First-principles data

r2SCAN with hybrid band edges gives the GaN–a-In0.6Zn0.4O1.3 interface (remark: a learned potential made the glass) a valence-band offset (semiconductor minus the insulator) of 0.678 eV. r2SCAN meta-GGA gives NbCr2 on Ge(110) an energy per unit interface area of 0.37 J/m2. r2SCAN+rVV10 predicts that the Cu(111)/TaC(110) interface has a work of separation of 3.66 J/m2, a W_adh (upper limit 2 × metal surface energy) of 3.66 J/m2, a Young contact angle θ_Y of 13 deg and a separation between the metal and substrate slabs of 2.01 angstrom. r2SCAN with HSE06 band edges gives the interface between crystalline Nb3Mo and a-HfO2 (remark: a learned potential made the glass; doubtful) an E_F − E_v at the interface of 4.016 eV. r2SCAN+rVV10 predicts that a film of hexagonal WC(10-10) on tetragonal HfSiS(001) has a work of separation of 0.58 J/m2, a d_min (film–substrate) of 1.82 angstrom and a contact potential difference (CPD) of 0.87 eV. r2SCAN+rVV10 gives Fm-3m CaF2(110) on Im-3m Nb(110) (remark: an idealized interface; this method failed its lab check) a relaxed-ion inverse interface capacitance of -1.8 m²/F and a relaxed-ion EOT penalty of -0.6 angstrom. r2SCAN+rVV10 gives a film of L12 VRh3(100) on cubic VFeSb(100) (remark: this method failed a lab check: work of separation) a work of separation of 4.13 J/m2. r2SCAN+rVV10 with HSE06 band edges gives P-3m1 BaMg2Bi2(0001) on R-3 ScCl3(0001) a valence-band offset (film minus the substrate) of 4.98 eV and a conduction-band offset (film minus the substrate) of 0.40 eV.